Calculated properties

| formula | space group | case | theory | remark | result |
|---|---|---|---|---|---|
| C | Fd-3m | vanadium (V, which isn't a vacancy) on C's site, charge -1, spin 1, about Td symmetry, nucleus: C with 4 C at 1.53 to 1.55 Å, 4.38 Å from the atom with the most spin, mean of 12 alike | r2SCAN on HSE06 geometries | - | ∫(ρ↑ − ρ↓) dV over the atom's Voronoi cell 0.001 electrons |
| F-43m SiGe containing 3.7×10²⁰ cm⁻³ of S_Si defects (1.56% of Si sites) | - | ordered alloy host, periodically repeated neutral impurities of -43m point symmetry, r2SCAN lattice of the dopant-free host, spin-orbit coupling not included | TASK on r2SCAN geometries | not checked against measurements; another form is close in energy, and other methods may prefer it; its carriers are neither clearly free nor bound; the conduction band edge is ill-defined | E(lowest split CBM level, doped) − E_CBM(undoped) -0.299 eV; spectral weight carried by the lowest level arising from the conduction-band-edge splitting 25 %; change in energy on doping of the second-lowest level arising from the conduction band edge splitting -0.003 eV; spectral weight carried by the second-lowest level arising from the conduction-band-edge splitting 40 %; doping-induced shift of the third-lowest CBM sublevel 0.121 eV; spectral weight of the third-lowest level of the split bottom of the conduction band 33 % |
| thermal atomic layer deposition of Mo5Si3 from MoBr4 followed by SiH4 on the Si-terminated Mo5Si3(110) surface | - | doses: 10 Pa for 2 s then 100 Pa for 10 s, with 5 s purges | a mean-field microkinetic model on RPBE//rev-vdW-DF2 (worse than guessing on published processes) | this model missed its lab check; growth from the precursor alone may be false; some by-products' volatility is assumed; self-limited growth, off the film's composition | net GPC (Mo, 300 °C) 0.24 atoms/nm²; net GPC (Si, 300 °C) 0.47 atoms/nm² |
| amorphous Ga-Zn oxide (Ga:Zn = 1:1) | - | O atom (neighbours Ga at 1.80 Å (which has 4 O), Zn at 1.91 Å (4 O), Zn at 1.91 Å (4 O); 3.32 Å from the defect) at an O vacancy (charge +2; the missing O was bonded to 1 Ga and 2 Zn; nearest metals Zn at 2.5 Å, Zn at 2.5 Å, Ga at 2.8 Å, Ga at 3.1 Å and Ga at 3.4 Å) | HSE06 on r2SCAN geometries | such values missed their lab check; a learned potential made the glass; includes a lasting rearrangement of the glass | ¹⁷O NMR quadrupolar coupling parameter C_Q 5.20 MHz; asymmetry parameter of the nuclear quadrupole interaction 0.51 |